First-principles data

mBEEF run on Sn4Ge4SSe7 (Pm), Te substituting for Se (site 5 of 5), 1 in 14 (remark: doubtful: it includes the strain energy of another functional's geometry) finished: substitution energy = 0.31 eV
GGA-PBEsol run on chalcopyrite CuInSe2, Sb substituting for In (Sb(In)), substituted fraction x = 1/8 finished: substitution energy = 1.67 eV
SevenNet-l3i5 (machine-learned potential) run on MgNi2Sb (Fm-3m), Mn substituting for Ni (Mn(Ni)), substituted fraction x = 1/16 finished: substitution energy = 0.44 eV
r2SCAN+rVV10 run on AsGa7InP7 (Cm) finished: theoretical widest gap near the Fermi level = 1.720 eV, theoretical gap between filled and empty levels = 1.720 eV
HSE run on chalcopyrite AgInSe2 (I-42d) finished: theoretical widest gap near the Fermi level = 0.921 eV, theoretical gap between filled and empty levels = 0.921 eV; vs experiment: band gap 1.24 eV (chalcopyrite, 300 K)
r2SCAN+SOC run on Ta3Nb2Au (P4/mmm), neutral He interstitial, 24-atom cell, from the pure elements (remark: doubtful: it includes the strain energy of another functional's geometry) finished: defect formation energy = 3.22 eV
r²SCAN run on Cl4Cu2Zn (I-42m), (101) slab, film thickness 9.5 Å finished: theoretical band gap = 2.28 eV
HSE run on beta-BH4K, (001) slab, film thickness 16.3 Å finished: surface energy = 0.11 J/m2